Calculated properties

Y3O3S (space group R-3, rhombohedral), positive charge carriers (holes) by HSE06 + SOC → thermopower S with 1e+18 carriers/cm³ at 600 K 798 uV/K, thermopower S with 1e+19 carriers/cm³ at 600 K 599 uV/K, thermopower S with 1e+20 carriers/cm³ at 600 K 400 uV/K, thermopower S with 1e+21 carriers/cm³ at 600 K 198 uV/K
Ba7Pd(BO3)6 (space group R-3, rhombohedral), electrons in the conduction band by HSE06 + SOC (remark: The electrons are so heavy that they may hop rather than move in bands, which the calculation assumes) → thermopower S with 1e+18 carriers/cm³ at 600 K -782 uV/K, thermopower S with 1e+19 carriers/cm³ at 600 K -584 uV/K, thermopower S with 1e+20 carriers/cm³ at 600 K -385 uV/K, thermopower S with 1e+21 carriers/cm³ at 600 K -177 uV/K
AgGeBO4 (space group I-4, tetragonal), electrons in the conduction band by HSE06 + SOC → thermopower S with 1e+18 carriers/cm³ at 600 K -471 uV/K, thermopower S with 1e+19 carriers/cm³ at 600 K -276 uV/K, thermopower S with 1e+20 carriers/cm³ at 600 K -108 uV/K
SrYAgS3 (space group C2/m, monoclinic), positive charge carriers (holes) by HSE06 + SOC → thermopower S with 1e+18 carriers/cm³ at 600 K 575 uV/K, thermopower S with 1e+19 carriers/cm³ at 600 K 377 uV/K, thermopower S with 1e+20 carriers/cm³ at 600 K 181 uV/K, thermopower S with 1e+21 carriers/cm³ at 600 K 24 uV/K
Ba3Si2P4 (space group C2/c), electrons by HSE06 + SOC → thermopower S with 1e+18 carriers/cm³ at 600 K -532 uV/K, thermopower S with 1e+19 carriers/cm³ at 600 K -337 uV/K, thermopower S with 1e+20 carriers/cm³ at 600 K -168 uV/K, thermopower S with 1e+21 carriers/cm³ at 600 K -63 uV/K
ordered InAs0.25P0.75 (space group Amm2, orthorhombic), electrons in the conduction band by r2SCAN + SOC → thermopower S with 1e+18 carriers/cm³ at 600 K -244 uV/K, thermopower S with 1e+19 carriers/cm³ at 600 K -96 uV/K
ordered Cd0.8Zn0.2O (space group I4, tetragonal), positive charge carriers (holes) by HSE06 + SOC → thermopower S with 1e+18 carriers/cm³ at 600 K 828 uV/K, thermopower S with 1e+19 carriers/cm³ at 600 K 630 uV/K, thermopower S with 1e+20 carriers/cm³ at 600 K 432 uV/K, thermopower S with 1e+21 carriers/cm³ at 600 K 238 uV/K
SbAsSe3 (space group P2_1/m, monoclinic), positive charge carriers (holes) by HSE06 + SOC → thermopower S with 1e+18 carriers/cm³ at 600 K 388 uV/K, thermopower S with 1e+19 carriers/cm³ at 600 K 464 uV/K, thermopower S with 1e+20 carriers/cm³ at 600 K 273 uV/K, thermopower S with 1e+21 carriers/cm³ at 600 K 94 uV/K
(UO2)2(C2O4)(OH)2·2H2O (space group P-1), electrons by HSE06 + SOC (remark: The electrons are so heavy that they may hop rather than move in bands, which the calculation assumes) → thermopower S with 1e+18 carriers/cm³ at 600 K -849 uV/K, thermopower S with 1e+19 carriers/cm³ at 600 K -651 uV/K, thermopower S with 1e+20 carriers/cm³ at 600 K -452 uV/K, thermopower S with 1e+21 carriers/cm³ at 600 K -251 uV/K
actinium bromide (AcBr3) (space group P6_3/m, hexagonal), positive charge carriers (holes) by r2SCAN + SOC → thermopower S with 1e+18 carriers/cm³ at 600 K 712 uV/K, thermopower S with 1e+19 carriers/cm³ at 600 K 513 uV/K, thermopower S with 1e+20 carriers/cm³ at 600 K 317 uV/K, thermopower S with 1e+21 carriers/cm³ at 600 K 133 uV/K
Ca3SbAs (space group Pmmn, orthorhombic), electrons in the conduction band by r2SCAN + SOC (remark: The undoped crystal's own electrons and holes change the coefficient by 10 μV/K or more up to 10¹⁸ per cm³ at 900 K, and the second set's often at heavier doping and lower temperature too. Those values hang on the gap, and on giving electrons and holes the same relaxation time. r2SCAN usually makes a gap too narrow. HSE06 gives these bands a gap of 1.19 eV) → thermopower S with 1e+18 carriers/cm³ at 600 K -615 uV/K, thermopower S with 1e+19 carriers/cm³ at 600 K -420 uV/K, thermopower S with 1e+20 carriers/cm³ at 600 K -248 uV/K, thermopower S with 1e+21 carriers/cm³ at 600 K -106 uV/K
YAlWO6 (space group P-31c, trigonal), positive charge carriers (holes) by r2SCAN + SOC → thermopower S with 1e+18 carriers/cm³ at 600 K 817 uV/K, thermopower S with 1e+19 carriers/cm³ at 600 K 619 uV/K, thermopower S with 1e+20 carriers/cm³ at 600 K 420 uV/K, thermopower S with 1e+21 carriers/cm³ at 600 K 224 uV/K
CdAlSbS (space group R3m, rhombohedral), positive charge carriers (holes) by HSE06 + SOC → thermopower S with 1e+18 carriers/cm³ at 600 K 483 uV/K, thermopower S with 1e+19 carriers/cm³ at 600 K 290 uV/K, thermopower S with 1e+20 carriers/cm³ at 600 K 127 uV/K, thermopower S with 1e+21 carriers/cm³ at 600 K 52 uV/K
SiSeS (space group Ima2), holes by HSE06 + SOC → thermopower S with 1e+18 carriers/cm³ at 600 K 720 uV/K, thermopower S with 1e+19 carriers/cm³ at 600 K 522 uV/K, thermopower S with 1e+20 carriers/cm³ at 600 K 325 uV/K, thermopower S with 1e+21 carriers/cm³ at 600 K 136 uV/K
LiCaMgSiN3 (space group C2/m, monoclinic), electrons in the conduction band by HSE06 + SOC → thermopower S with 1e+18 carriers/cm³ at 600 K -602 uV/K, thermopower S with 1e+19 carriers/cm³ at 600 K -407 uV/K, thermopower S with 1e+20 carriers/cm³ at 600 K -227 uV/K, thermopower S with 1e+21 carriers/cm³ at 600 K -88 uV/K
La3BiO7 (space group Cmcm, orthorhombic), positive charge carriers (holes) by r2SCAN + SOC → thermopower S with 1e+18 carriers/cm³ at 600 K 727 uV/K, thermopower S with 1e+19 carriers/cm³ at 600 K 528 uV/K, thermopower S with 1e+20 carriers/cm³ at 600 K 332 uV/K, thermopower S with 1e+21 carriers/cm³ at 600 K 146 uV/K